First-principles data

cubic calcium difluoride (CaF2) (space group No. 225), [100](001) slip, between atomic planes 1.36 Å apart by HSE06 on r²SCAN geometries (remark: not checked against measurements) -> unstable stacking-fault energy, relaxed only along the normal 894 mJ/m²
bare W(110), reaction TaCl5 → TaCl4* + Cl* at a full inhibitor layer of (dimethylamino)trimethylsilane (bound by SiMe3(NMe2) → SiC5H14N* + ½ H2; 2.0 per nm²), 1.48 nm² cell, gas at 10 Pa by transition-state theory on r²SCAN+rVV10 (remark: not checked against measurements; from a constrained structure, not a true saddle; the inhibitors move aside, over an unknown barrier; the top may be a constrained point on the way into the layer; with estimated vibrations) -> activation energy of the reaction from the adsorbed state, from the local Arrhenius slope at 400 °C 0.27 eV, log10 of the pre-exponential factor for the reaction from the adsorbed state in s⁻¹ at 400 °C 13.6, common logarithm of the forward reaction rate coefficient (per second, from the adsorbed state) at 400 °C 11.5, base-10 logarithm of the reverse rate coefficient in s⁻¹ at 400 °C -8.1, log10 of the reactive sticking coefficient at 400 °C -0.6